When Pr2Mo4O15 in P-1 is calculated with r2SCAN, the avg. Bader charge (Pr) is 2.37 e, the avg. Bader charge (Mo) is 2.77 e and the avg. Bader charge (O) is -1.06 e. We ran r2SCAN on In$_2$RhZr$_6$ in P$\bar{6}$2m, #189 and found that its average Bader volume per Zr atom is 18.9 Å^3, its average Bader volume per Rh atom is 26.3 Å^3 and its average Bader volume per In atom is 29.2 Å^3. When Br$_6$CaCrK in P$\bar{3}$1c, #163 is calculated with r2SCAN+U+rVV10, the avg. Bader charge (K) is 0.85 e, the avg. Bader charge (Ca) is 1.56 e, the avg. Bader charge (Cr) is 1.52 e and the avg. Bader charge (Br) is -0.66 e. When In$_5$ZnZr$_2$ in Pbam, #55 is calculated with r2SCAN, the interband imaginary permittivity ε″ at 0.5 eV is 52, the interband imaginary permittivity ε″ at 0.75 eV is 28, the interband imaginary permittivity ε″ at 1 eV is 19, the interband imaginary permittivity ε″ at 1.25 eV is 15, the interband imaginary permittivity ε″ at 1.5 eV is 13 and the interband imaginary permittivity ε″ at 2 eV is 23.